First-principles data

r²SCAN+rVV10 predicts that trigonal Ti3SiCN (space group P-3m1) has an electronic density of states near the Fermi level (within about 0.4 eV) of 0.322 states/eV per atom.
HSEsol gives Sb substituting for Nb (Sb_Nb) in A15 niobium-germanium (site fraction 1/24) an electronic density of states near the Fermi level (within about 0.4 eV) of 0.624 states/eV per atom.
SOGGA predicts that a (1 1 0)-oriented tetragonal zinc bromide surface (space group I-42d) (film thickness 6.1 Å) has an ionization potential of 6.92 eV.
GAM predicts that As substituting for Bi (As_Bi) in tetragonal Bi2FeO6 (space group P42/mnm) (site fraction 1/8) (remark: doubtful: it includes the strain energy of another functional's geometry) has a substitution energy E_sub of -0.15 eV.
LDA gives Cd substituting for Mn (Cd_Mn) in AlB2-type manganese diboride (site fraction 1/8) an electronic density of states near the Fermi level (within about 0.4 eV) of 0.312 states/eV per atom, a spin polarization around the Fermi energy of 11.83 %, a total spin moment per cell of 3.73 Bohr magnetons and a maximum local spin moment of 3.038 Bohr magnetons.
HSE gives Mn substituting for Ta (Mn_Ta) (site 2 of 3) in tetragonal RhTa5 (space group P4/mmm) (site fraction 1/20) an electronic density of states near the Fermi level (within about 0.4 eV) of 0.674 states/eV per atom, a spin polarization around the Fermi energy of 5.44 %, a total spin moment per cell of 4.255 Bohr magnetons and a maximum local spin moment of 4.252 Bohr magnetons.
r²SCAN gives Cl substituting for Se (Cl_Se) in tetragonal Nb5Se4 (space group I4/m) (site fraction 1/12) a length of lattice vector a of 9.948 Å, a c-axis length of 3.431 Å, an average distance from the dopant site to its 6 nearest neighbors of 2.942 Å and a ΔV_atom/V_atom of -0.456 %.
HSE predicts that a neutral Cr-site vacancy (V_Cr) in hexagonal Cr2W3N5 (space group P-6m2) (40-atom host supercell) has a spin polarization around the Fermi energy of 6.22 %, a total spin moment per cell of 12.94 Bohr magnetons and a maximum local spin moment of 2.422 Bohr magnetons.
HSE06@PBE gives a (0 1 0)-oriented monoclinic Cd5S3Se2 surface (space group Cm) (film thickness 4.2 Å) an electron affinity of 3.61 eV.
r²SCAN gives orthorhombic GaAlIrZr (space group Cmc21) a volume per atom of 16.8 Å³ per atom.
r²SCAN predicts that Pt substituting for Co (Pt_Co) (next to 4 Co, 4 Fe and 4 Mn) in tetragonal Ni4Co2Fe3Mn3 (space group P4mm) (doped with 25% platinum) has an electronic density of states near the Fermi level (within about 0.4 eV) of 0.767 states/eV per atom, a spin polarization around the Fermi energy of -21.12 %, a total spin moment per cell of 46.77 Bohr magnetons and a maximum local spin moment of 3.423 Bohr magnetons.
HSE12 predicts that the (001) surface of LaPb (space group I41/amd) (5.5 Å film) (remark: doubtful: it includes the strain energy of another functional's geometry) has a surface energy γ of 0.52 J/m².
LDA gives a thin (0001)-oriented layer of Co3Cr (approx. thickness 8 Å, Fe instead of the outermost Co) (remark: doubtful) a net spin moment of 0.61 Bohr magnetons per atom.
HSE12s gives the (001) surface of AuBiTe (space group P213) (13.8 Å film) a theoretical VBM–CBM gap of 0.00 eV.
GGA-PBEsol predicts that orthorhombic Ga2Pd2GdSi (space group Cmmm) has a crystal density of 8.896 g/cm^3, an avg. NN distance r_NN of 2.638 Å, a length of lattice vector a of 5.342 Å, a lattice constant b of 9.066 Å, a c-axis length of 4.145 Å and an average distance d_avg from Ga to the 8 nearest atoms of 2.623 Å.
In the lab, bulk Si (diamond structure, Fd-3m) shows a band gap of 1.12 eV. HSE predicts that the (010) surface of Si (space group P21/m) (9.6 Å film, hydrogen-capped) has a theoretical VBM–CBM gap of 2.33 eV.
r²SCAN+SOC gives Ge substituting for Sn (Ge_Sn) (8-fold site) in tetragonal Sn3Sc4Y2O2 (space group I4/mmm) (site fraction 1/9) an electronic density of states near the Fermi level (within about 0.4 eV) of 0.498 states/eV per atom.
r²SCAN gives a (0 1 0)-oriented orthorhombic Ga2CaSr2Ge2 surface (space group Immm) (film thickness 6.9 Å) a surface energy γ of 0.97 J/m².
Measurements on undoped Sn3O4 (phase not stated) find an optical gap of 2.73 eV (microwave-hydrothermal flower-like microspheres). HSE gives a neutral O vacancy (site 2 of 2) in Sn3O4 (space group Pbam) (42-atom cell) a theoretical largest E_g near the Fermi energy of 1.336 eV and a theoretical E_LUMO − E_HOMO of 1.336 eV.
r²SCAN+D3(BJ) gives a (1 0 0)-oriented tetragonal Al2Ga3N2P3 surface (space group I-4m2) (film thickness 5.4 Å) (remark: doubtful: the gap is so narrow that the bands may be crossed or inverted) a theoretical minimum direct band gap of 0.363 eV.
r²SCAN+D3(BJ) predicts that a (11-20)-oriented trigonal Al2VTi3N2 surface (space group P3m1) (film thickness 7.3 Å) has a surface energy γ of 2.79 J/m².
mBEEF gives a 2D form of orthorhombic gallium(III) sulfide (space group Cmc21) (1-layer) an electron affinity of 4.74 eV.
PBEsol+D3(BJ) gives a thin (100)-oriented layer of Al2CaSe4 (thickness ≈ 7 Å, indices referred to the ordered cell) an ionization potential of 6.22 eV.
PET-OMat-S (machine-learned potential) gives monoclinic Sc6Te3S2 (space group C2) (remark: doubtful: the cell and its end members may not have kept one structure) a mixing energy relative to Sc6S5 and Sc6Te5 in the C2/m structure of 31.03 meV/atom.
HSE predicts that a (10-10)-oriented hexagonal ZnNi3Ta2 surface (space group P63/mmc) (film thickness 4.2 Å) has a work function Φ of 4.05 eV.
r²SCAN gives Sr2Pt8Sb5P7 (space group P1) a volume per atom of 20.2 Å³ per atom.
HSE12s predicts that a (1 1 0)-oriented orthorhombic In4ZnBa surface (space group Cmcm) (film thickness 9.0 Å) (remark: doubtful) has an electronic density of states near the Fermi level (within about 0.2 eV) of 0.337 states/eV per atom.
LDA gives monoclinic Sn2TaS3Se3 (space group Cm) (remark: doubtful: the average over energy may be far from the value at the Fermi level itself, and can even change the other way) an electronic density of states near the Fermi level (within about 0.4 eV) of 0.281 states/eV per atom.
SevenNet-l3i5 (machine-learned potential) predicts that Nb3Hf2VGeSi2 (space group Amm2) has a G_VRH of 53.38 GPa, a Hill Young's modulus E_H of 143.4 GPa, a maximum zone-centre vibrational frequency of the computational cell of 375.2 cm^-1, a mixing energy relative to Nb3Hf3GeSi2 and Nb3V3GeSi2 in the P-62m structure of -18.71 meV/atom, a Poisson's ratio (Voigt–Reuss–Hill average) of 0.343 and a polycrystalline longitudinal sound velocity of 5.054 km/s.
r²SCAN predicts that a neutral C-site vacancy (V_C) (site 2 of 5) in monoclinic MoTiZr3C5 (space group Cm) (30-atom host supercell) has a mean radial shift ⟨Δr⟩ of the defect's first neighbours (negative if inward) of 0.124 Å and a largest displacement magnitude among host-lattice atoms of 0.166 Å.
GGA-PBEsol gives vanadium substituting for Te in monoclinic KTeOF3 (space group P21) (site fraction 1/4) a theoretical largest E_g near the Fermi energy of 3.111 eV and a theoretical E_LUMO − E_HOMO of 1.218 eV.
rev-vdW-DF2 predicts that BaPdIn (space group C2/m) has an electronic density of states near the Fermi level (within about 0.2 eV) of 0.673 states/eV per atom.